Simulation summary

Formula  Case  Functional  Remark  Result
gaseous TiF3(py)  name: trifluoro(pyridine)titanium  ωB97M-V//ωB97X-D3(BJ)  not checked against measurements; a ground state's spin is unsure  EA_adiab 1.01 eV
gaseous ZrCl3(OH2)  name: aquatrichlorozirconium  ωB97M-V//ωB97X-D3(BJ)  not checked against measurements; a ground state's spin is unsure  EA_adiab 1.10 eV
gaseous Nb(O)Me  name: methyloxoniobium  ωB97M-V//ωB97X-D3(BJ)  not checked against measurements; a ground state's spin is unsure  EA_adiab 0.99 eV; vertical detachment energy of the anion 1.12 eV
gaseous Bi(NH2)3  name: triamidobismuth  B2GP-PLYP-D3(BJ)//ωB97X-D3(BJ)  not checked against measurements; the ion is at best metastable; a dipole-bound anion wouldn't show in this basis  EA_adiab -0.03 eV
gaseous Si(CH2tBu)F3  name: trifluoro(neopentyl)silane  B2GP-PLYP-D3(BJ)//ωB97X-D3(BJ)  the ion is at best metastable; a dipole-bound anion wouldn't show in this basis  EA_adiab -0.92 eV
gaseous MoO(acac)2  name: bis(acetylacetonato)oxomolybdenum  PBE0-D3(BJ)//ωB97X-D3(BJ)  not checked against measurements; a ground state's spin is unsure  EA_adiab 0.86 eV; vertical detachment energy of the anion 1.36 eV
gaseous AlMeF2  name: difluoro(methyl)aluminium  B2GP-PLYP-D3(BJ)//ωB97X-D3(BJ)  not checked against measurements  EA_adiab 0.36 eV; vertical detachment energy of the anion 1.33 eV
gaseous SbH(SMe)  name: hydrido(methanethiolato)antimony  ωB97M-V//ωB97X-D3(BJ)  not checked against measurements  EA_adiab 1.49 eV